With r2SCAN+rVV10, we obtain for an O atom (in Cl3H2HfO3Sn; bonded to H and Sn; accepting an H bond from O) of the adsorbed product of the step Sn-O-H* + HfCl4 → Sn-O-HfCl3* + HCl (earlier: SnCl4 binds at O-H and loses Cl as HCl, then H2O replaces the grafted group's Cl with OH, releasing HCl (three times)) on α-cristobalite SiO2(101) with 4.9 Q³ silanols/nm² (coverage 0.61 per nm²) (remark: the product may have lower forms) a bond length O-H of 0.96 Å, a bond length O-Sn of 1.95 Å, a hydrogen-bond length from H to its acceptor (accepted from O) of 1.90 Å and a height above the adsorbate-free surface's top heavy atom of 1.6 Å.